Simulation summary

formula	symmetry	case	functional	remark	E_surf [J/m^2]
Mg2CuAl	P63/mmc	(11-20) surface, 10.9 Å film	vdW-DF	doubtful: it includes the strain energy of another functional's geometry	0.8
Yb₃Co	Pnma	(100) face, 3.6 Å film	r²SCAN+rVV10	doubtful: it includes the strain energy of another functional's geometry	0.9
Ti₂Al	Pnma	(010) face, 9.0 Å film	LDA	doubtful: it includes the strain energy of another functional's geometry	2.3
CsTeSe3	P21/c	(001) surface, 19.6 Å film	LDA	doubtful: it includes the strain energy of another functional's geometry	0.2
BaAu₃Si	R3m	(112̄0) face, 6.8 Å film	HSE06	doubtful: it includes the strain energy of another functional's geometry	0.8
SrYZn2Ga2	P-3m1	(11-20) surface, 8.9 Å film	HISS	doubtful: it includes the strain energy of another functional's geometry	1.2
W₅Mo₇	C2/m	(100) face, 20.0 Å film	r2SCAN	-	3.3
SrCaAg	C2/m	(001) surface, 7.2 Å film	HSE06	doubtful: it includes the strain energy of another functional's geometry	0.5